Simulation summary

Co5AlTa2 in C222 (+2.4% [100] uniaxial strain, lateral dimensions fixed) was studied in OFR2, where its magnetic moment equals 0.33 μB/atom.
Ni2V in Cmcm was studied in r2SCAN meta-GGA, where its magnetic moment equals 0.22 μB/atom.
Within LAK, ZnRh3Ag2 in P4/mmm is found to have a magnetic moment of 0.35 μB/atom.
Within DFT (PBEsol), PdFe4Ti in F-43m (remark: doubtful) is found to have a magnetic moment of 1.14 μB/atom.
Within rVV10, NiC2N2SeS in Cm (-1.5% axial strain in the [010] direction) is found to have a magnetic moment of 0.29 μB/atom.
Pt7Mn in I4/mmm was studied in r²SCAN-L, where its magnetic moment equals 0.00 μB/atom.
Al3Rh2Mn in P4/mmm (ε_biax = +0.75% in the (001) plane) was studied in r2SCAN meta-GGA, where its magnetic moment equals 0.45 μB/atom.
VSnS2Se2 in P-3m1 was studied in OFR2, where its magnetic moment equals 0.17 μB/atom.
AgReF6 in R-3 was studied in OFR2, where its magnetic moment equals 0.25 μB/atom.
Within HSE06 hybrid DFT, Mn2PbO6 in P-31m (remark: not the ground state) is found to have a magnetic moment of 0.67 μB/atom.
Rh6CuNiAl4 in I4/mmm was studied in DFT (PBEsol), where its magnetic moment equals 0.14 μB/atom.
ZnNi4Yb in F-43m was studied in r2SCAN meta-GGA (remark: doubtful; 4f moments left out), where its magnetic moment equals 0.22 μB/atom.